Calculated properties

[optB86b-vdW] BiGa3O6F2 (Cmmm): density = 6.77 g/cm³, energy above competing phases = 102 meV/atom
[r2SCAN+rVV10] Au2SiS3 (Cc): density = 6.86 g/cm³, cohesive energy = 3.90 eV/atom
[r2SCAN+rVV10] Hf4Te5 (Pmmn): density = 9.00 g/cm³, cohesive energy = 5.13 eV/atom, states at Fermi level = 0.448 per eV per atom
[r2SCAN meta-GGA] Li2AcInSe4 (Ama2): density = 5.36 g/cm³, energy above competing phases = 43 meV/atom, cohesive energy = 3.90 eV/atom
[r2SCAN meta-GGA] filled skutterudite Ru4LaAs12: density = 7.67 g/cm³, energy above competing phases = -20 meV/atom, cohesive energy = 4.30 eV/atom, states at Fermi level = 0.40 per eV per atom
[r2SCAN+U+rVV10] CuBiO2 (P2_1/m): density = 8.02 g/cm³, energy above competing phases = 42 meV/atom
[r2SCAN+rVV10] CdCa3O4 (Cmmm): density = 4.59 g/cm³, energy above competing phases = 1 meV/atom, cohesive energy = 5.22 eV/atom
[r2SCAN+rVV10] In2Cd29Se24S8 (P-42m): density = 5.36 g/cm³, energy above competing phases = 28 meV/atom, cohesive energy = 2.83 eV/atom